## intermetallic LaAgGa (P6_3/mmc, no. 194)
HISS results
theoretical electronic band gap: 0.00 eV

## CaAu4In2 (I4/mmm)
PET-OMAD-S (machine-learned potential) results
volume per atom: 20.2 Å^3/atom

## lanthanum scandium oxide LaSc3O6 (Imm2, no. 44)
r2SCAN results
longest O bond length in the first coordination shell: 2.229 angstrom

## AlGa5Sb4As2 (Cm, no. 8)
PET-OMat-S (machine-learned potential) results
E_f: -0.19 eV atom⁻¹